[LAK] Si2CGe(110) surface [I-42d, No. 122], 3.5 Å thin film (remark: doubtful: it includes the strain energy of another functional's geometry): γ_surf = 0.94 J m⁻²